crystal	system	functional	remark	result
baddeleyite-type HfO₂	Ca(Hf)–Nb(Hf) complex, charge -2, spin 1/2, about C1 symmetry, nucleus: Ca with 7 O at 2.21 to 2.41 Å, part of the defect, 3.26 Å from the atom with the most spin	DD-PBE0 on HSE06 geometries	the isotropic part lacks core polarization	isotropic ⁴³Ca hyperfine coupling a -0.50 MHz; axial ⁴³Ca hyperfine coupling b (A∥ = a + 2b) -0.15 MHz
gas-phase oxidative-addition pathway from PtCl₂(CO)₂ + HI to PtHCl₂I(CO)₂	-	CCSD(T)//ωB97X-D3(BJ)	the same calculation in ωB97M-V missed its lab check on transition metals' reaction enthalpies	reaction enthalpy at 298 K 52.7 kJ/mol
Cl transfer from adsorbed CpZrCl3 to adsorbed AlH₂, giving CpZrCl2* + AlH₂Cl*, on Al-terminated D0₂₃ ZrAl₃(110)	-	harmonic transition-state theory on RPBE//rev-vdW-DF2	the barrier may be too low, as DFT didn't follow the whole path	log10 of the forward rate constant in s⁻¹ (200 °C, per site at unit coverages) 9.8; log10 of the forward rate constant in s⁻¹ (300 °C, per site at unit coverages) 10.2; log10 of the forward rate constant in s⁻¹ (400 °C, per site at unit coverages) 10.6; log10 of the backward rate constant in s⁻¹ (300 °C, per site at unit coverages) 3.0
dried amorphous SiO2, with strained, exposed Si and 1.4 free OH per nm²	surface O atom (bonded to 2 Si, and to Zr of the adsorbate; 0.7 Å below the adsorbate-free surface's top heavy atom) beside intact adsorbed Zr(NMe2)4, coverage 0.69 per nm²	r2SCAN ΔSCF on r2SCAN+rVV10 geometries	its lab check passed, but had no case like this; one small patch, and a learned potential made the glass; the surface is metastable, as it has a lower form	core-level O 1s binding energy (from the vacuum level of the adsorbate-free surface, calibrated to one measured line) 536.97 eV; core-level O 1s binding-energy shift (relative to the substrate's own line) -1.20 eV; initial-state part of the O 1s shift (relative to the substrate's own line) -0.27 eV; final-state (screening) part of the O 1s shift (relative to the substrate's own line) -0.93 eV